crystal & system & theory & remark & ε$_{xx}$^∞ (x ⊥ c) & high-frequency dielectric constant parallel to the c axis \\
\hline
Sc-doped wurtzite AlN with Sc on 33.3% of cation sites & (0001) film at -2% biaxial strain, one quasi-random Al32Sc16N48 cell & r2SCAN & the same calculation in r2SCAN+rVV10 missed its lab check & 4.93 & 5.14 \\
Mg-doped wurtzite ZnO with Mg on 75% of cation sites & stress-free, one quasi-random Mg36Zn12O48 cell & r2SCAN & the same calculation in r2SCAN+rVV10 missed its lab check & 3.06 & 3.14 \\
Sc-doped wurtzite GaN with Sc on 16.7% of cation sites & (0001) film at -1% biaxial strain, one quasi-random Ga40Sc8N48 cell & LDA & the same calculation in r2SCAN+rVV10 missed its lab check & 5.87 & 6.09 \\
Er-doped wurtzite AlN with Er on 41.7% of cation sites & stress-free, one quasi-random Al28Er20N48 cell & r2SCAN & the same calculation in r2SCAN+rVV10 missed its lab check & 5.27 & 5.40 \\
layer-ordered wurtzite AlN with Y on 16.7% of cation sites, filling one basal plane after the next adjacent one & stress-free, Al40Y8N48 cell & HSE06 & the same calculation in r2SCAN+rVV10 missed its lab check & 4.71 & 4.62 \\
wurtzite AlN with Li on 8.33% of the cation sites and Ti on 16.7% of the cation sites & stress-free, one quasi-random Al36Ti8Li4N48 cell & LDA & the same calculation in r2SCAN+rVV10 missed its lab check & 5.36 & 5.72 \\
Lu-doped wurtzite AlN with Lu on 33.3% of cation sites & (0001) film at +2% biaxial strain, one quasi-random Al32Lu16N48 cell & r2SCAN+rVV10 & this method missed its lab check & 5.04 & 5.24 \\
wurtzite GaN with Zn on 18.8% of the cation sites and compensating vacancies on 6.25% of the N sites & stress-free, one quasi-random Ga39Zn9N45 cell & HSE06 & the same calculation in r2SCAN+rVV10 missed its lab check & 5.19 & 5.36 \\